Simulation summary

Within r2SCAN+rVV10 with HSE06 band edges, the trigonal SrMg2Sb2(0001)/monoclinic Lu2SiO5(11-1) interface is found to have a valence-band offset (SrMg2Sb2 minus Lu2SiO5) of 4.72 eV and a conduction-band offset (SrMg2Sb2 minus Lu2SiO5) of -0.503 eV. Fm-3m PbTe(100) on R-3m RbLaSe2(10-14) was studied in r2SCAN+rVV10 with HSE06 band edges, where its valence-band offset (PbTe minus RbLaSe2) equals 1.36 eV and its conduction-band offset (PbTe minus RbLaSe2) equals -1.12 eV.